Computed values

GaIn3N4 (space group P3m1), uniaxially strained by -1.6% along [0001]; PBE; lattice constant a: 3.508 Å; lattice constant c: 11.19 Å; density: 6.547 g/cm³; mean distance to the nearest neighbour: 2.093 Å; shortest distance from N to its first shell of neighbours: 1.942 Å; longest distance from N to its first shell of neighbours: 2.191 Å
PbZnS2 (space group R-3m); PBEsol; lowest optical phonon at the zone centre (negative if imaginary): -141.8 cm⁻¹
Sn3S4Se2, sheet, in the W3S4Se2 lattice; PBEsol; density of states within about 0.2 eV of the Fermi level: 0.271 states/eV per atom
hexagonal BN, -1.5% (0001) biaxial strain; GW (G0W0@PBEsol); calculated band gap: 5.25 eV; vs experiment: unstrained BN (hexagonal, P63/mmc): band gap = 6.4 eV (approximate)
MoZrN2 (space group P-3m1), P-3m1 ordered phase, 25% dissimilar pairs; r2SCAN; density of states within about 0.4 eV of the Fermi level: 0.341 states/eV per atom
AlScYN3 (space group P3m1); PBE; shear modulus (Hill average): 109.6 GPa; Young's modulus (Hill average): 275.7 GPa; elastic constant C11: 348.9 GPa; elastic constant C12: 126.5 GPa; elastic constant C13: 86.79 GPa
MgP2ZrS6, sheet; PBE; mean distance to the nearest neighbour: 2.205 Å; height between the outermost atoms: 3.174 Å; lattice constant a: 6.202 Å; mean distance from the Zr site to its 6 nearest neighbours: 2.626 Å
AlGaP2 (space group P-4m2); PBEsol; volume: 20.6 Å³/atom